Crystal  Symmetry  Case  Functional  Average in-plane stress (σxx + σyy)/2 (tensile > 0) [GPa]
orthorhombic Hf2ZrNbO8  #25  +2% biaxial strain in the (001) plane, other dimensions held  DFT (PBEsol)  11.79
Ge2BiSbTeSe4  Cm  -3.6% biaxial strain in the (100) plane  DFT (PBE)  -3.179